RPBE + transition-state theory with a kT/h prefactor run on O_3≡Si• defect near the SiO2/Si(001) interface (model 2), 2.6 Å into the amorphous SiO2 from interface 1, total charge 0, reaction: Si-H → bare Si + H on a nearby anion (remark: one path at one site in one model; the products have a lower arrangement; the same calculation in HSE06 missed its lab check) finished: log10(k_rev/s⁻¹) with zero-point energy correction at 125 °C = 4.7, log10(k_rev/s⁻¹) with zero-point energy correction at 400 °C = 8.3
r2SCAN + transition-state theory with a kT/h prefactor run on O vacancy near the amorphous Al2O3/amorphous InGaZnO4 interface, 6.6 Å into the amorphous InGaZnO4 from interface 2, total charge +2, reaction: H in the O vacancy + H on a nearby anion → the vacancy + H2 (remark: one path at one site in one model; not checked against measurements) finished: log10(k_rev/s⁻¹) with zero-point energy correction at 125 °C = 7.1, log10(k_rev/s⁻¹) with zero-point energy correction at 400 °C = 9.7
HISS + transition-state theory with a kT/h prefactor run on ordinary oxygen site in the vicinity of the interface of amorphous HfO2 on amorphous InGa3Zn2O8, 0.1 Å into the amorphous HfO2 from interface 2, total charge +1, reaction: O-H → H on another O, sought towards the channel's middle (remark: one path at one site in one model; not checked against measurements) finished: log10(k_rev/s⁻¹) with zero-point energy correction at 125 °C = 7.0, log10(k_rev/s⁻¹) with zero-point energy correction at 400 °C = 9.6
HSE06 + transition-state theory with a kT/h prefactor run on Ga dangling bond (back-bonds to two As and one O) near Al2O3 on In0.5Ga0.5As(001) with a cation-terminated surface, 0.5 Å into the In0.5Ga0.5As from interface 1, the upper cation-terminated (001) face of In0.5Ga0.5As against Al2O3, total charge +1, reaction: Ga-H → bare Ga + H in a nearby bond (remark: one path at one site in one model; the bonds that change differ from those named; a higher saddle may be missing; not checked against measurements) finished: log10(k_rev/s⁻¹) with zero-point energy correction at 125 °C = 1.2, log10(k_rev/s⁻¹) with zero-point energy correction at 400 °C = 6.2